Crystal, Symmetry, Case, Method, Remark, Nearest-neighbor Cl-Ti distance (charge state -1) [angstrom]
Pb₂ZrTiO₆ (PZT 50/50), "R3m, rhombohedral", chlorine interstitial defect, HSE06, this charge state isn't settled, 2.45